DFT results

Formula  Space group  Theory  Result
GaAuRhLa₂  P2₁/m, #11  r2SCAN  electrons per atom (filled shells, La 5d) 2.1; band centre from the Fermi level (filled shells, La 5d) -2.29 eV; electrons per atom (filled shells, La 4f) 0.2; band centre from the Fermi level (filled shells, La 4f) -1.92 eV; electrons per atom (filled shells, Rh 4d) 8.3; band centre from the Fermi level (filled shells, Rh 4d) -2.60 eV
Pd2Pt4Cu3  P3m1  r2SCAN  unscreened plasma energy of free electrons 6.76 eV; least unscreened plasma energy over polarisations 4.11 eV; plasmonic quality −ε1/ε2 at 633 nm 0.79; sunlight absorbed by an opaque piece 26 %; daylight through a 10 nm film 25 %; width of hyperbolic range 0.00 eV